Simulation summary

formula, symmetry, system, functional, result
trigonal W5AlN6, P3m1, -, DFT-HSE06, calculated band gap 0.0 eV
orthorhombic VSe3, Cmcm, P = 1 GPa, r2SCAN+D3(BJ), calculated band gap 0.0 eV
orthorhombic MnFe2Pb3, Cmmm, -, DFT (LDA), volume 18 Å³ per atom
rhombohedral FeCo4Ni2, R3m, "ε_biax = -1.5% in the (0001) plane, all other strains zero", SevenNet-0 (machine-learned potential), "energy relative to the unstrained cell 9.513 meV/atom; mean in-plane stress, positive in tension -11.37 GPa"